Computed values

| formula | space group | case | functional | remark | result | measured |
|---|---|---|---|---|---|---|
| monoclinic CdSb$_{2}$O$_{4}$ | P2$_{1}$/m | - | r2SCAN+rVV10 | - | theoretical E$_{g}$ (direct) 2.84 eV | - |
| rhombohedral TlBiHfTiO$_{6}$ | R3m | - | DFT (r2SCAN) | - | total magnetic moment per atom 0.00 Bohr magnetons per atom | - |
| Cs4HgCdSn2 | P42/m | - | an optimally tuned hybrid (PBE-based, with a spin-orbit correction) | - | excess of the minimum direct energy gap over E$_{g}$ as predicted by the optimally tuned hybrid 0.00 eV | - |
| tetragonal Sr$_{2}$Mn$_{2}$OSe$_{2}$F$_{2}$ (103) | I4/mmm | - | DFT (r2SCAN) | - | surface energy 0.65 J m⁻² | - |
| In2Se3 | P21 | - | hybrid DFT (HSE06) | - | theoretical E$_{g}$ (direct) 1.63 eV | In2Se3 (phase not stated): smallest direct gap = 1.42 eV (direct) |
| trigonal Lu$_{2}$MoO$_{6}$ | P321 | - | DFT (r2SCAN) | - | ΔE$_{f}$ -3.12 eV/atom | - |
| hexagonal Hf$_{2}$Ti$_{3}$RhSb$_{3}$ (10-10) | P6$_{3}$/mcm | - | DFT-PBEsol | - | work function Φ 4.22 eV | - |
| rhombohedral Rb$_{3}$NaEr$_{2}$(IO$_{3}$)F$_{9}$ | R3m | gap: G0W0 | G₀W₀@r2SCAN | 4f levels left out | theoretical minimum direct G0W0 band gap without excitonic effects 8.33 eV | - |